Computed values

When Zr₄CsSi₄Te₄ (space group Cmmm) is calculated with r2SCAN+rVV10, the elastic shear modulus is 30 GPa and the Young's modulus is 74 GPa.
When GaZnON (space group Pmn2₁) is calculated with r2SCAN meta-GGA, the elastic shear modulus is 64 GPa and the Young's modulus is 170 GPa.
When AlZn₂AsSe₂ (space group Imm2) is calculated with r2SCAN meta-GGA, the elastic shear modulus is 34 GPa and the Young's modulus is 87 GPa.
When SnSc₂O₂ (space group I4/mmm) is calculated with r2SCAN meta-GGA, the elastic shear modulus is 33 GPa and the Young's modulus is 87 GPa.
We ran r2SCAN meta-GGA on Si₃CO₄ (space group Cmcm) and found that its elastic shear modulus is 68 GPa and its Young's modulus is 160 GPa.
We ran r2SCAN meta-GGA on WP₈O₁₂ (space group R-3m) and found that its elastic shear modulus is 27 GPa and its Young's modulus is 63 GPa.
When Zr₄Hf₆Cs₃C₅O₁₀ (space group Cmcm) is calculated with r2SCAN meta-GGA, the elastic shear modulus is 42 GPa and the Young's modulus is 112 GPa.
When In₈As₆Te₃ (space group Cm) is calculated with r2SCAN+rVV10, the elastic shear modulus is 23 GPa and the Young's modulus is 60 GPa.